rhombohedral LaBiFe₂O₆ (space group #146) by r²SCAN => maximum local spin moment 3.958 μB
hexagonal WMoTe₄ (space group #187), Cr at the Mo position (Cr_Mo), 1 in 4 by rev-vdW-DF2 => ΔE_sub 0.7 eV
orthorhombic WMo₃Te₈ (space group #44) by rVV10 => cell length a 3.599 Å, b 28.45 Å, unit-cell edge length c 6.233 Å
trigonal Hf₂TiC₃ (space group #164) by PET-MAD-S 1.6 (machine-learned potential) => lowest optical-branch frequency at the BZ center (negative for an imaginary mode) 108.2 cm^-1
orthorhombic SnSSe(110) surface (space group #74), 5.3 Å film by r²SCAN => mean nearest-neighbor separation 2.521 Å, height difference between the highest and lowest nuclei in the film 3.255 Å, minimum atomic pair distance r_min 2.468 Å
tetragonal Pb₃SSeTe (space group #107) by GGA-PBEsol (remark: without LO-TO splitting) => highest phonon wavenumber at q = 0 (without LO–TO splitting) 181 cm^-1
monoclinic HfZrGe₂O₈ (space group #8) by GGA-PBEsol => conduction-band effective mass 0.53 m_0
trigonal MgZnSe₂ (space group #156), neutral vacancy on the Zn sublattice (V_Zn) (site 1 of 3), 36-atom cell by GGA-PBE (remark: doubtful: the moment doesn't fit the electron count, so bands are partly filled on this k-mesh) => total spin moment per cell 1.893 μB, maximum local spin moment 0.300 μB